We ran r2SCAN on the $\mathrm{Hf_{La}}$-$\mathrm{V_{La}}$ complex in A-La$_2$O$_3$ (in its lowest form at each charge) (remark: not checked against measurements) and found that its minimum principal component of the elastic dipole tensor for q = 0 (positive = expansive) is 0.8 eV, its intermediate eigenvalue of the elastic dipole tensor in charge state 0 (positive for lattice expansion) is 4.8 eV and its elastic dipole tensor, max. principal value (q = 0, > 0 for expansion) is 6.4 eV. We ran r2SCAN on the $\mathrm{Hg_{Sn}}$ defect in rutile SnO$_2$ (space group No. 136) (in its lowest form at each charge) (remark: the supercell may bias an open shell's anisotropy; not checked against measurements) and found that its minimum principal component of the elastic dipole tensor, charge state -1, Fermi level at the valence band maximum (positive for expansion) is 8.2 eV, its P$_2$ (principal elastic dipole components ordered P$_1$ ≤ P$_2$ ≤ P$_3$, positive = expansive), q = -1, E$_F$ = E$_{VBM}$ is 8.2 eV and its P$_{max}$(q = -1, E$_F$ = E$_{VBM}$), largest eigenvalue of the elastic dipole tensor (positive = expansion) is 16.4 eV. When the $\mathrm{Ni_{Ga}}$ defect in zinc-blende GaAs (space group No. 216) (in its lowest form at each charge) is calculated with DD-r²SCAN, the minimum principal component of the elastic dipole tensor, charge state -1, Fermi level at the valence band maximum (positive for expansion) is -3.7 eV, the P$_2$ (principal elastic dipole components ordered P$_1$ ≤ P$_2$ ≤ P$_3$, positive = expansive), q = -1, E$_F$ = E$_{VBM}$ is -3.7 eV and the P$_{max}$(q = -1, E$_F$ = E$_{VBM}$), largest eigenvalue of the elastic dipole tensor (positive = expansion) is 0.8 eV. When the $\mathrm{N_{i}}$-$\mathrm{N_{i}}$ complex in 4H-SiC (space group No. 186) (in its lowest form at each charge) is calculated with DD-r²SCAN (remark: not checked against measurements), the minimum principal component of the elastic dipole tensor for q = 0 (positive = expansive) is 9.8 eV, the intermediate eigenvalue of the elastic dipole tensor in charge state 0 (positive for lattice expansion) is 17.9 eV and the elastic dipole tensor, max. principal value (q = 0, > 0 for expansion) is 53.5 eV. When the $\mathrm{Pt_{Al}}$ defect in alpha-Al$_2$O$_3$ (in its lowest form at each charge) is calculated with DD-r²SCAN (remark: not checked against measurements), the minimum principal component of the elastic dipole tensor, charge state +1, Fermi level at the valence band maximum (positive for expansion) is 8.5 eV, the P$_2$ (principal elastic dipole components ordered P$_1$ ≤ P$_2$ ≤ P$_3$, positive = expansive), q = +1, E$_F$ = E$_{VBM}$ is 8.5 eV and the P$_{max}$(q = +1, E$_F$ = E$_{VBM}$), largest eigenvalue of the elastic dipole tensor (positive = expansion) is 15.7 eV. We ran DD-r²SCAN on the $\mathrm{Al_{Zn}}$-$\mathrm{Al_{Zn}}$ complex in cubic ZnTe (in its lowest form at each charge) (remark: not checked against measurements) and found that its minimum principal component of the elastic dipole tensor for q = 0 (positive = expansive) is -0.1 eV, its intermediate eigenvalue of the elastic dipole tensor in charge state 0 (positive for lattice expansion) is 2.6 eV and its elastic dipole tensor, max. principal value (q = 0, > 0 for expansion) is 5.0 eV. We ran DD-r²SCAN on the $\mathrm{C_{O}}$-$\mathrm{Ga_{Hf}}$ complex in ordered Hf$_{0.5}$Zr$_{0.5}$O$_2$ (space group No. 7) (an ordered alloy, in its lowest form at each charge) (remark: not checked against measurements) and found that its minimum principal component of the elastic dipole tensor, charge state +3, Fermi level at the valence band maximum (positive for expansion) is 0.0 eV, its P$_2$ (principal elastic dipole components ordered P$_1$ ≤ P$_2$ ≤ P$_3$, positive = expansive), q = +3, E$_F$ = E$_{VBM}$ is 6.1 eV and its P$_{max}$(q = +3, E$_F$ = E$_{VBM}$), largest eigenvalue of the elastic dipole tensor (positive = expansion) is 23.0 eV. We ran HSE06 on Nb on Ge's site in diamond-cubic Ge (space group Fd-3m) (in its lowest form at each charge) and found that its minimum principal component of the elastic dipole tensor for q = 0 (positive = expansive) is 3.5 eV, its intermediate eigenvalue of the elastic dipole tensor in charge state 0 (positive for lattice expansion) is 3.5 eV and its elastic dipole tensor, max. principal value (q = 0, > 0 for expansion) is 5.9 eV. We ran PBEsol on the $\mathrm{Cd_{Zn}}$-$\mathrm{V_{Zn}}$ complex in zinc-blende ZnS (space group No. 216) (in the lowest form on its migration path) (remark: a rival form or path lies close; not checked against measurements) and found that its minimum principal component of the elastic dipole tensor, charge state -2, Fermi level at the valence band maximum (positive for expansion) is -1.7 eV, its P$_2$ (principal elastic dipole components ordered P$_1$ ≤ P$_2$ ≤ P$_3$, positive = expansive), q = -2, E$_F$ = E$_{VBM}$ is -1.1 eV and its P$_{max}$(q = -2, E$_F$ = E$_{VBM}$), largest eigenvalue of the elastic dipole tensor (positive = expansion) is -0.5 eV. We ran r2SCAN on the $\mathrm{Be_{Ga}}$-$\mathrm{Ca_{Ga}}$ complex in β-Ga$_2$O$_3$ (in its lowest form at each charge) (remark: the supercell may bias an open shell's anisotropy; not checked against measurements) and found that its minimum principal component of the elastic dipole tensor, charge state -1, Fermi level at the valence band maximum (positive for expansion) is 1.7 eV, its P$_2$ (principal elastic dipole components ordered P$_1$ ≤ P$_2$ ≤ P$_3$, positive = expansive), q = -1, E$_F$ = E$_{VBM}$ is 5.5 eV and its P$_{max}$(q = -1, E$_F$ = E$_{VBM}$), largest eigenvalue of the elastic dipole tensor (positive = expansion) is 7.3 eV. When C on P's site next to S on P's site in zinc-blende InP (space group F-43m) (in its lowest form at each charge) is calculated with DD-r²SCAN, the minimum principal component of the elastic dipole tensor for q = 0 (positive = expansive) is -9.4 eV, the intermediate eigenvalue of the elastic dipole tensor in charge state 0 (positive for lattice expansion) is -9.4 eV and the elastic dipole tensor, max. principal value (q = 0, > 0 for expansion) is -8.5 eV. We ran DD-r²SCAN on the $\mathrm{Y_{Hf}}$-$\mathrm{Y_{Hf}}$ complex in zircon-type HfSiO$_4$ (in its lowest form at each charge) (remark: the supercell may bias an open shell's anisotropy; not checked against measurements) and found that its minimum principal component of the elastic dipole tensor, charge state -1, Fermi level at the valence band maximum (positive for expansion) is 26.5 eV, its P$_2$ (principal elastic dipole components ordered P$_1$ ≤ P$_2$ ≤ P$_3$, positive = expansive), q = -1, E$_F$ = E$_{VBM}$ is 28.4 eV and its P$_{max}$(q = -1, E$_F$ = E$_{VBM}$), largest eigenvalue of the elastic dipole tensor (positive = expansion) is 30.9 eV. When the $\mathrm{B_{Si}}$-$\mathrm{V_{N}}$ complex in sinoite (Si$_2$N$_2$O) (in its lowest form at each charge) is calculated with r2SCAN (remark: not checked against measurements), the minimum principal component of the elastic dipole tensor for q = 0 (positive = expansive) is -23.2 eV, the intermediate eigenvalue of the elastic dipole tensor in charge state 0 (positive for lattice expansion) is -8.2 eV and the elastic dipole tensor, max. principal value (q = 0, > 0 for expansion) is 3.2 eV. We ran r2SCAN on the $\mathrm{Mg_{Si}}$-$\mathrm{N_{O}}$ complex in alpha-quartz SiO$_2$ (in its lowest form at each charge) (remark: the supercell may bias an open shell's anisotropy; depends on the cell's size; not checked against measurements) and found that its minimum principal component of the elastic dipole tensor, charge state +1, Fermi level at the valence band maximum (positive for expansion) is -20.4 eV, its P$_2$ (principal elastic dipole components ordered P$_1$ ≤ P$_2$ ≤ P$_3$, positive = expansive), q = +1, E$_F$ = E$_{VBM}$ is 5.2 eV and its P$_{max}$(q = +1, E$_F$ = E$_{VBM}$), largest eigenvalue of the elastic dipole tensor (positive = expansion) is 6.2 eV. When Al on Y's site next to F on O's site in cubic Y2O3 (space group Ia-3) (in its lowest form at each charge) is calculated with DD-r²SCAN (remark: not checked against measurements), the minimum principal component of the elastic dipole tensor, charge state -1, Fermi level at the valence band maximum (positive for expansion) is -4.6 eV, the P$_2$ (principal elastic dipole components ordered P$_1$ ≤ P$_2$ ≤ P$_3$, positive = expansive), q = -1, E$_F$ = E$_{VBM}$ is -1.9 eV and the P$_{max}$(q = -1, E$_F$ = E$_{VBM}$), largest eigenvalue of the elastic dipole tensor (positive = expansion) is 11.0 eV. When the $\mathrm{N_{O}}$-$\mathrm{Zn_{In}}$ complex in bixbyite In$_2$O$_3$ (space group No. 206) (in its lowest form at each charge) is calculated with DD-r²SCAN (remark: the supercell may bias an open shell's anisotropy; not checked against measurements), the minimum principal component of the elastic dipole tensor, charge state +2, Fermi level at the valence band maximum (positive for expansion) is 1.1 eV, the P$_2$ (principal elastic dipole components ordered P$_1$ ≤ P$_2$ ≤ P$_3$, positive = expansive), q = +2, E$_F$ = E$_{VBM}$ is 5.9 eV and the P$_{max}$(q = +2, E$_F$ = E$_{VBM}$), largest eigenvalue of the elastic dipole tensor (positive = expansion) is 8.8 eV.